Calculated properties

r2SCAN+U predicts that FrCrV2O7 in P2/c has a magnetisation of 0.23 T.